{"compound": "HfO2 (monoclinic, (001) orientation) between TiN(111) electrode layers", "system": "Hf atom (bonded to 6 O at 2.05 to 2.23 Å and 1 N at 2.17 Å; bonded to the added N; 2.7 Å into the monoclinic HfO2(001) from the electrode's outer plane) at interstitial N (1.4 Å outside the electrode's outer plane) in a stack", "method": "r²SCAN ΔSCF", "remark": "atoms' shifts narrowly missed their lab check; one small model of the interface; a final state screened by an electron from the metal, up to 1 eV under the poorly screened one; the oxide's binding energies are probably too high", "difference of the Hf 4f binding energy from that of gaseous HfF4 (the solid's counted from the Fermi level, and the gas's from the vacuum level) [eV]": -8.72}